Simulation summary

Within PBEsol, a Ga-on-Al substitution in cubic TiRuRhAl (space group F-43m) (1 out of 8) is found to have a DOS within ~0.4 eV of EF of 0.150 states/eV per atom. triclinic SnGe11 (space group P1) was studied in HSE06, where its DOS within ~0.4 eV of EF equals 0.014 states/eV per atom. Within LDA, tetragonal CoIn3 (space group P4_2/mnm) (remark: doubtful: it includes the strain energy of another functional's geometry) is found to have an enthalpy of formation of 0.0 eV atom⁻¹. triclinic ordered BaSn0.75Ge0.25O3 (space group P1) was studied in r2SCAN, where its volume equals 18 Å^3/atom. Within r2SCAN+rVV10, Nb3WS8 (space group Cm) (remark: doubtful: the cell's symmetry or starting geometry may have kept it from a lower structure) is found to have a DOS within ~0.4 eV of EF of 0.531 states/eV per atom. Within PBEsol, the (001) surface of FePSe (space group P21/c) (5.3 Å film) is found to have a work function Φ of 5.0 eV. the orthorhombic SrMgPtGa2 (100) surface (space group Imm2) (4.4 Å thin film) was studied in r2SCAN+SOC (remark: doubtful: it includes the strain energy of another functional's geometry), where its surface formation energy equals 0.9 J/m2. the orthorhombic ZrMoN2 (010) surface (space group Pnma) (6.1 Å thin film) was studied in LDA (remark: doubtful: it includes the strain energy of another functional's geometry), where its surface formation energy equals 2.8 J/m2. A film, in (110) orientation, of Mn2FeGa (thickness of about 8 Å, with substitution of the outermost Ga by Al) was studied in HSE06, where its net spin moment equals 2.5 μ_B/atom. Within r2SCAN, rhombohedral ZrCoSiGe (space group R3m) is found to have a unit cell dimension a of 3.842 angstrom and a length of lattice vector c of 14.14 angstrom. Within LDA+SOC, Ti3Te (space group Pm-3n) is found to have a DOS within ~0.4 eV of EF of 1.400 states/eV per atom. Within r2SCAN, the orthorhombic ScRhAs (001) surface (space group Pnma) (15.0 Å thin film) is found to have a DOS within ~0.2 eV of EF of 0.718 states/eV per atom. A neutral missing Rh atom in hexagonal Ti2Ir3Rh3 (space group P-6m2) (24-atom supercell) was studied in r2SCAN, where its DOS within ~0.4 eV of EF equals 0.791 states/eV per atom. the orthorhombic BaAg2GeS4 (001) surface (space group I222) (11.9 Å thin film) was studied in HSE06, where its electron affinity equals 3.4 eV. tetragonal Hf2Zr3NbN6 (space group P4mm) was studied in r2SCAN, where its enthalpy of formation equals -1.9 eV atom⁻¹. the tetragonal Zr5Se4 (001) surface (space group I4/m) (7.2 Å thin film) was studied in HISS (remark: doubtful: it includes the strain energy of another functional's geometry), where its surface formation energy equals 1.3 J/m2.